The etch step (*O)2SiF2 + H2O(g) + H2O(g) → (*O)SiF2(OH) + *OH + H2O(g) (H2O breaking the Si-O back bond, with a second H2O as the proton's relay; once the site has reacted with 1 HF) on low-cristobalite SiO2(101) carrying 4.9 single silanol (≡Si–OH) sites per nm² (in-plane cell area of 1.63 nm²) was studied in HSE06-D3(BJ)//r²SCAN+rVV10 with a ωB97M-V cluster correction (remark: r2SCAN+rVV10 missed its lab check on barriers; a higher saddle may lie on the way; the saddle covers only a later part of the step; the saddle covers only part of the step), where its intrinsic activation barrier (referenced to the adsorbed reactants) equals 1.03 eV, its ETS (relative to separated reactants) equals -0.32 eV, its reverse barrier from the adsorbed products equals 0.42 eV and its effective barrier (largest energy rise from an earlier to a later state along the pathway, including desorption) equals 1.17 eV.